CuYSrTe3 (space group No. 63)
functional: r2SCAN+rVV10
net magnetic moment μ: 0.00 μB/atom

WBaN$_{3}$ (space group P2$_{1}$/c, #14)
functional: HSE06
calculated E$_{gap}$: 2.27 eV